Simulation summary

Crystal, Symmetry, Case, Method, Result
Ba2Sr3Ca4, C2/m, "(001) surface, 8.6 Å film", hybrid DFT (HSE06), theoretical VBM–CBM gap 0.00 eV
InAgY4 (110) surface, "P4/mmm, No. 123", 10.0 Å thick film, hybrid DFT (HSE06), work function Φ 3.08 eV
Pt3YAs, "I4mm, No. 107", "silver dopant on a platinum site (8-fold site), sublattice concentration 1/15", N12, electronic density of states near the Fermi level (within about 0.4 eV) 0.482 states/eV per atom
wurtzite InP, -, "antimony dopant on a phosphorus site, sublattice concentration 1/18", DFT (r2SCAN), substitution energy 0.63 eV